transition-state theory on optB88-vdW//r2SCAN+rVV10 predicts that the reaction O-H* + HfCp(OMe)3 → O-Hf(C5H5)(OMe)2* + MeOH (HfCp(OMe)3 = (cyclopentadienyl)trimethoxohafnium) at a full inhibitor layer of butanethiol (bound by BuSH + OH* → C4H9S* + H2O; 3.3 per nm²) on a-HfO₂ (6.7 OH/nm²) (10 Pa gas pressure, 1.19 nm² cell) (remark: not checked against measurements; a surface atom is drawn up, over an unknown barrier; an unconfirmed saddle; one patch of a glass that a learned potential made; with estimated vibrations) has a log10(k/s⁻¹) from the adsorbed state at 250 °C of -1.6.